Computed values

| Compound | Theory | Remark | Activation energy (E_a) relative to the adsorbed reactant state [eV] |
|---|---|---|---|
| elementary step CH2C(C)O* + * → CHC(C)O* + H* on Mo(321) | optB88-vdW//rev-vdW-DF2 | the same calculation in rev-vdW-DF2 missed its lab check | 0.65 |
| the reaction CH3C(CH2)(O)C(CH)CH2* → CH3C(CH)(O)C(CH)CH2* + H* on Ru(10-11) | rev-vdW-DF2 | this method missed its lab check | 0.65 |